| Compound | Space group | System | Theory | Remark | Result | measured |
|---|---|---|---|---|---|---|
| silver vanadium oxide (AgV<sub>2</sub>O<sub>5</sub>) | P2<sub>1</sub>/c, #14 | - | r2SCAN+U | - | E<sub>form</sub> -2.01 eV atom⁻¹ | - |
| (H<sub>3</sub>O)Fe<sub>2</sub>O(AsF<sub>6</sub>)<sub>4</sub>F | Pmc2<sub>1</sub>, #26 | - | r2SCAN+U+rVV10 | - | ρ 3.55 g/cm3; energy above the lowest-energy combination of other phases 25 meV atom⁻¹ | - |
| Ca3Zn2O5 | R-3m | - | r2SCAN meta-GGA | - | ρ 4.59 g/cm3; energy above the lowest-energy combination of other phases 143 meV atom⁻¹; crystal binding energy relative to isolated atoms 4.78 eV atom⁻¹ | - |
| scandium titanium oxide (Sc<sub>2</sub>Ti<sub>2</sub>O<sub>7</sub>) | C2/m, #12 | - | GW (G0W0 from r2SCAN) | - | computed electronic band gap 6.03 eV | - |
| iron palladium antimonide (FePdSb<sub>4</sub>) | P2/m, #10 | - | r2SCAN+rVV10 | - | atomic volume 21.6 Å^3/atom | - |
| Al2VO5 | Cmcm | - | r2SCAN+U | - | ρ 3.82 g/cm3; energy above the lowest-energy combination of other phases 41 meV atom⁻¹ | - |
| Hf<sub>2</sub>Zr<sub>2</sub>CN<sub>3</sub>(01-18) slab | R-3m, #166 | - | r2SCAN meta-GGA | - | surface energy per unit area 1.69 J/m2 | - |
| BaSb<sub>2</sub>Te<sub>4</sub> | Pnma, #62 | without spin polarization | HSEsol | - | E<sub>form</sub> -0.67 eV atom⁻¹ | - |
| lithium niobium oxide (Li<sub>4</sub>NbO<sub>5</sub>) | C2/c, #15 | - | HSE06 hybrid DFT | - | computed smallest direct gap 2.71 eV | - |
| Ba2LaPaO6 | Fm-3m | (111) surface | r2SCAN meta-GGA | perhaps lowered by a distortion | surface energy per unit area 0.81 J/m2 | - |
| GdV | C2/c | - | r2SCAN meta-GGA | - | computed electronic band gap 0.00 eV | - |
| Cu-In compound Cu<sub>6</sub>In | P4/nmm, #129 | - | r2SCAN meta-GGA | - | E<sub>form</sub> 0.02 eV atom⁻¹ | - |
| Mn<sub>2</sub>IF<sub>3</sub> | Pc, #7 | - | r2SCAN+U | - | site magnetic moment (max.) 4.15 μB; J<sub>s</sub> 0.00 T; ferromagnetic stabilization energy relative to the lowest competing magnetic order -12.6 meV per magnetic atom | - |
| Zr2CN | R-3m | - | r2SCAN meta-GGA | - | atomic volume 12.6 Å^3/atom | - |
| nickel boride (Ni<sub>7</sub>B) | P4/mbm, #127 | - | r2SCAN meta-GGA | - | atomic volume 9.8 Å^3/atom | - |
| MnFeF6 | C2/c | - | a study of an altermagnet's splitting in HSE06 (with r2SCAN+U's k-mesh correction) | from a coarse k-mesh | average altermagnetic spin splitting (HSE06) 0.116 eV | - |
| mercury zinc fluoride (HgZnF<sub>4</sub>) | C2/c, #15 | - | r2SCAN meta-GGA | - | E<sub>form</sub> -2.08 eV atom⁻¹ | - |
| niobium phosphide (NbP) | I4<sub>1</sub>md, #109 | - | r2SCAN meta-GGA | - | ρ 6.44 g/cm3; crystal binding energy relative to isolated atoms 6.02 eV atom⁻¹; N(E<sub>F</sub>) 0.054 per eV per atom | density 6.5 g/cm³ (tetragonal, 298 K) |
| Fe14CoGaGe4 | I-4 | - | r2SCAN meta-GGA | - | site magnetic moment (max.) 2.79 μB; J<sub>s</sub> 1.78 T; unsigned degree of spin polarisation at E<sub>F</sub> 50 %; ferromagnetic stabilization energy relative to the lowest competing magnetic order 43 meV per magnetic atom | - |
| CuZrSbO<sub>5</sub> | Cc, #9 | - | r2SCAN+rVV10 | - | ρ 6.09 g/cm3; energy above the lowest-energy combination of other phases 111 meV atom⁻¹; crystal binding energy relative to isolated atoms 5.51 eV atom⁻¹ | - |
| chromium thorium nitride (CrTh<sub>2</sub>N<sub>4</sub>) | I4/mmm, #139 | (103) facet | r2SCAN meta-GGA | - | surface energy per unit area 1.45 J/m2 | - |
| MnMoBO<sub>4</sub> | Pnma, #62 | - | r2SCAN+U | with a gain too small to trust | magnitude of the spin-spiral wave vector q 168 ° per nm; spin-spiral period length 2π/q 21 Å; deviation from collinearity of the nearest mutually rotated spins in the spin spiral 51 deg | - |
| gallium aluminum nitride (Ga<sub>3</sub>AlN<sub>4</sub>) | Pmn2<sub>1</sub>, #31 | - | G0W0 from r2SCAN, before the exciton | - | computed E<sub>g</sub> (G0W0, no excitonic correction) 4.19 eV | - |
| copper magnesium oxide (CuMg<sub>4</sub>O<sub>5</sub>) | I4/mmm, #139 | - | r2SCAN meta-GGA | - | E<sub>form</sub> -2.49 eV atom⁻¹ | - |